Within r2SCAN meta-GGA, an O atom (bonded to 2 In and 1 Ga; to 2 In, 1 Ga and 1 Zn without the defect; 3.00 Å from the defect) at interstitial H (charge -1; as a hydroxyl; nearest metals Ga at 2.6 Å, Ga at 2.6 Å, Zn at 3.1 Å, Zn at 3.1 Å and Zn at 3.2 Å) in a-InGaZnO4 (cooling rate 3 K/ps) (remark: not checked against measurements; a learned potential made the glass; metals trap two of the electrons, and in HSE06 such forms are almost never as stable as charge +1; includes a lasting rearrangement of the glass; without the cell's charged background, about 0.2 eV higher per unit of positive charge; with the core hole its sign may differ) is found to have an O 1s binding energy shift in the initial-state approximation, relative to the O mean in the pristine film of -0.27 eV and an O 1s binding energy shift in the initial-state approximation, relative to the same atom without the defect of -0.15 eV.